Simulation summary

According to RPBE//rev-vdW-DF2, the CHCC/Ir(211) adsorption system (remark: the same calculation in rev-vdW-DF2 missed its lab check) has a formation energy (against CH4(g) and H2(g)) of 4.45 eV. According to RPBE//rev-vdW-DF2, atomic N on NH-precovered Rh(111) (7.9 NH/nm²) (1.01 nm² cell) (remark: the same calculation in rev-vdW-DF2 missed its lab check on clean surfaces) has a formation energy (against NH3(g) and H2(g)) of 2.11 eV and a change in adsorption energy from the clean surface (positive if weaker) of 1.34 eV. According to RPBE//rev-vdW-DF2, N(CH3)2 adsorbed on Al/Co-terminated CoAl(110) (remark: the same calculation in rev-vdW-DF2 missed its lab check) has a formation energy (against CH4(g), NH3(g) and H2(g)) of 2.47 eV. At the optB88-vdW//rev-vdW-DF2 level, the CH₃NH/Mo(110) adsorption system (remark: the same calculation in rev-vdW-DF2 missed its lab check) shows a formation energy (against CH4(g), NH3(g) and H2(g)) of -0.39 eV. According to r2SCAN+rVV10//rev-vdW-DF2, adsorbed SiHN(C(CH₃)(NCH₃))(CH₃) on the (111) surface of copper (remark: the same calculation in rev-vdW-DF2 missed its lab check) has a formation energy (against CH4(g), NH3(g), SiH4(g) and H2(g)) of 3.66 eV. At the RPBE//rev-vdW-DF2 level, CCC adsorbed on Ru(10-15) precovered with 14.8 O per nm² (1.35 nm² cell) (remark: the same calculation in rev-vdW-DF2 missed its lab check on clean surfaces; the layer rearranges into a higher form than its reference, and a lower one may exist; the search may have missed a lower arrangement of the layer) shows a formation energy (against CH4(g) and H2(g)) of 8.40 eV and a change in adsorption energy from the clean surface (positive if weaker) of 3.50 eV. According to HSE06 (relaxed in HSE06), the F_O defect in amorphous InGaZnO₄ (at an O site originally bonded to Zn at 1.96 Å, In at 2.03 Å, In at 2.08 Å, Fermi level at the conduction band minimum, against ½F2 and ½O2) (remark: a learned potential made the glass; not checked against measurements; one site in one model) has a formation energy (charge +1) of -0.67 eV. According to HSE06 (relaxed in HSE06), substitutional N at the O site in a-InGaZnO with In:Ga:Zn = 2:1:3 (at an O site originally bonded to Ga at 1.86 Å, Zn at 1.99 Å, Zn at 2.07 Å, In at 2.24 Å, Fermi level at the conduction band minimum, against ½N2 and ½O2) (remark: a learned potential made the glass; not checked against measurements, and a related check on crystals missed; one site in one model) has a formation energy (charge +1) of 5.79 eV, a formation energy (charge 0) of 4.84 eV and a formation energy (charge -1) of 3.31 eV. According to RPBE//rev-vdW-DF2, CCCHCCF adsorbed on Al-terminated theta-CuAl₂(001) (remark: the same calculation in rev-vdW-DF2 missed its lab check) has a formation energy (against CH4(g), HF(g) and H2(g)) of 9.06 eV. At the r2SCAN+rVV10//rev-vdW-DF2 level, CH₂CCH/CoSi₂(110) with mixed Co/Si termination (remark: the same calculation in rev-vdW-DF2 missed its lab check) shows a formation energy (against CH4(g) and H2(g)) of 3.41 eV. According to HISS, an interstitial N2 molecule in amorphous In-Zn oxide (In:Zn = 1:2) (at a site beside a void where it rests at charge 0 as an N2 molecule, with N bonded to no metal, and N bonded to Zn at 2.39 Å, Fermi level at the conduction band minimum, against N2 gas) (remark: a learned potential made the glass; not checked against measurements; without dispersion; one site in one model; includes a lasting rearrangement of the glass) has a formation energy (charge 0) of 1.57 eV. At the rev-vdW-DF2 level, CH3CH2CH2 adsorbed on Co(0001) (remark: this method missed its lab check) shows a formation energy (against CH4(g) and H2(g)) of 1.49 eV. At the HISS level, substitutional N at the O site in a-InGaZnO with In:Ga:Zn = 3:1:2 (at an O site originally bonded to Ga at 1.88 Å, Zn at 2.01 Å, In at 2.10 Å, In at 2.16 Å, Fermi level at the conduction band minimum, against ½N2 and ½O2) (remark: a learned potential made the glass; not checked against measurements, and a related check on crystals missed; one site in one model; may include the glass's own relaxation) shows a formation energy (charge +1) of 4.75 eV and a formation energy (charge -1) of 3.31 eV. According to RPBE//rev-vdW-DF2, the CH₃C(CH₂)N/W(110) adsorption system (remark: the same calculation in rev-vdW-DF2 missed its lab check) has a formation energy (against CH4(g), NH3(g) and H2(g)) of 2.06 eV. According to optB88-vdW//rev-vdW-DF2, CH₃CCHCCH₂/Al₃Sc(111) with mixed Al/Sc termination (remark: the same calculation in rev-vdW-DF2 missed its lab check) has a formation energy (against CH4(g) and H2(g)) of 4.69 eV. According to r2SCAN+rVV10//rev-vdW-DF2, Mo(NH2)(HF)F adsorbed on Mo/N-terminated β-Mo2N(001) (remark: the same calculation in rev-vdW-DF2 missed its lab check) has a formation energy (against Mo(s), HF(g), NH3(g) and H2(g)) of -2.48 eV. According to rev-vdW-DF2, SiCl₂F adspecies on the Si termination of Mo₃Si(110) (remark: this method missed its lab check) has a formation energy (against HF(g), SiH4(g), HCl(g) and H2(g)) of -4.09 eV. According to HISS, carbon substituted for silicon near the interface of SiO₂ with the (11̄00) face of 4H-SiC (2.8 Å into the 4H-SiC from interface 1, at a site bonded to 4 C, Fermi level at the VBM of 4H-SiC, against graphite and Si) (remark: one site in one model; not checked against measurements) has a formation energy (charge 0) of 4.51 eV and a formation energy (charge -1) of 8.34 eV. According to r²SCAN, near-interface V_N, Si₃N₄ on the polar faces of Al₀.₂₅Ga₀.₇₅N (3.7 Å into the amorphous Si3N4 from interface 2, the N face, (000-1), of Al0.25Ga0.75N against Si3N4, at a site bonded to 3 Si, Fermi level at the VBM of Al0.25Ga0.75N, against N2 molecules) (remark: one site in one model; not checked against measurements) has a formation energy (charge +2) of 0.76 eV and a formation energy (charge +1) of 0.74 eV. At the rev-vdW-DF2 level, cyclo[CCHCHCHCH] adsorbed on Si-terminated ZrSi2(021) (axes c < a < b) (remark: this method missed its lab check) shows a formation energy (against CH4(g) and H2(g)) of 5.02 eV. At the HSE level, near-interfacial V_O in an amorphous Al₂O₃/InGa₃Zn₂O₈ bilayer, both layers amorphous (1.9 Å into the amorphous Al2O3 from interface 1, at a site bonded to 2 Al + 1 Ga, Fermi level at the VBM of amorphous InGa3Zn2O8, against O2 molecules) (remark: one site in one model; not checked against measurements) shows a formation energy (charge +1) of 2.14 eV and a formation energy (charge 0) of 5.14 eV. At the DD-PBE0 level, substitutional F at the O site in a-InGaZnO with In:Ga:Zn = 3:1:1 (at an O site originally bonded to Zn at 1.91 Å, In at 2.02 Å, In at 2.03 Å, Fermi level at the conduction band minimum, against ½F2 and ½O2) (remark: a learned potential made the glass; not checked against measurements; one site in one model; the ion has left its site, so it's more like an interstitial near a neutral vacancy; includes a lasting rearrangement of the glass) shows a formation energy (charge -1) of 0.90 eV. At the RPBE//rev-vdW-DF2 level, CCCHCHCC adsorbed on the TiSi₂ (131) facet terminated by silicon and titanium (C54 structure, a axis shortest, c axis longest) (remark: the same calculation in rev-vdW-DF2 missed its lab check) shows a formation energy (against CH4(g) and H2(g)) of 9.04 eV. At the optB86b-vdW on r2SCAN geometries level, a neutral carbon vacancy (V_C) in NbC in Fm3̄m (remark: not checked against measurements) shows a formation energy (against diamond) of 0.13 eV. According to r²SCAN, a defect of charge +2 consisting of holes self-trapped as a peroxide in non-crystalline In₂O₃ (on atoms within a few Å of an O site at the top of the valence band, originally bonded to In at 2.06 Å, In at 2.10 Å, In at 2.12 Å, Fermi level at the conduction band minimum, against the perfect film) (remark: a learned potential made the glass; not checked against measurements, and a related check on crystals missed; one site in one model; includes a lasting rearrangement of the glass; the holes would rather be in the valence band) has a formation energy (charge +2) of 1.81 eV. At the RPBE//rev-vdW-DF2 level, CHNH₂/NiSi(111) with mixed Ni/Si termination (remark: the same calculation in rev-vdW-DF2 missed its lab check) shows a formation energy (against CH4(g), NH3(g) and H2(g)) of 1.21 eV. At the HSE level, oxygen vacancy near the Al₂O₃/Al₀.₂₅Ga₀.₇₅N(0001) interface (1.7 Å into the amorphous Al2O3 from interface 2, the N face, (000-1), of Al0.25Ga0.75N against Al2O3, at a site bonded to 3 Al, Fermi level at the VBM of Al0.25Ga0.75N, against O2 molecules) (remark: one site in one model; the defect moves or rebonds away from this site; not checked against measurements) shows a formation energy (charge 0) of 6.31 eV. According to RPBE//rev-vdW-DF2, CH₃CHCHCH adsorbate on PtSi(011) with Si termination, indexed with axes b < a < c (remark: the same calculation in rev-vdW-DF2 missed its lab check) has a formation energy (against CH4(g) and H2(g)) of 3.61 eV. At the r2SCAN+rVV10//rev-vdW-DF2 level, atomic H adsorbed on Si-terminated TiSi(210) (axes b < c < a) (remark: the same calculation in rev-vdW-DF2 missed its lab check) shows a formation energy (against H2(g)) of -0.28 eV. According to HSE06 (relaxed in HSE06), substitutional N at the O site in a-InGaZnO with In:Ga:Zn = 2:1:1 (at an O site originally bonded to In at 2.02 Å, In at 2.06 Å, In at 2.12 Å, Fermi level at the conduction band minimum, against ½N2 and ½O2) (remark: a learned potential made the glass; not checked against measurements, and a related check on crystals missed; one site in one model) has a formation energy (charge +1) of 5.18 eV, a formation energy (charge 0) of 4.82 eV and a formation energy (charge -1) of 4.15 eV. At the RPBE//rev-vdW-DF2 level, Mo((CH3)3CN) adsorbed on Si-terminated tetragonal MoSi2(112) (remark: the same calculation in rev-vdW-DF2 missed its lab check) shows a formation energy (against Mo(s), CH4(g), NH3(g) and H2(g)) of 3.44 eV. According to r²SCAN, a-In-Ga-Zn-O (In:Ga:Zn = 2:3:1) containing an O_i defect (at a site where it rests at charge 0 as a peroxide ion, with O bonded to Ga at 1.97 Å, In at 2.33 Å, In at 2.58 Å, and O bonded to In at 2.29 Å, In at 2.43 Å, Fermi level at the conduction band minimum, against ½O2) (remark: a learned potential made the glass; not checked against measurements, and a related check on crystals missed; one site in one model) has a formation energy (charge 0) of 0.69 eV and a formation energy (charge -2) of -1.45 eV.